Compound, Symmetry, Functional, Calculated band gap [eV]
ordered GeS0.5Te0.5, R3m, DFT-LDA, 0.38